[r²SCAN] Ag2Ga2Se3S (C2): electron effective mass = 0.14 m_0
[r2SCAN+rVV10] Cs2TlSbCl6 (Fm-3m): electron effective mass = 0.36 m_0
[r2SCAN+U] Mn3SnO8 (P2): electron effective mass = 1.60 m_0
[r2SCAN+U] FrCo3O6 (C2/m): electron effective mass = 27.00 m_0
[r²SCAN] La2TaON3 (Immm): electron effective mass = 0.33 m_0
[r2SCAN+rVV10] KAuPSe2S (C2/m): electron effective mass = 0.34 m_0
[r2SCAN+rVV10] TlGaPaCl6 (P-31c): electron effective mass = 46.00 m_0
[r²SCAN] EuTa2O6 (Pnma): electron effective mass = 2.10 m_0
[r²SCAN] K2CeTe3O12 (R-3m): electron effective mass = 1.70 m_0
[r²SCAN] Li2HoBiS4 (P2/m): electron effective mass = 0.44 m_0
[r2SCAN+rVV10] C12H11BrN2O (P-1): electron effective mass = 2.40 m_0
[r²SCAN] LiGaAs2O7 (C2): electron effective mass = 0.40 m_0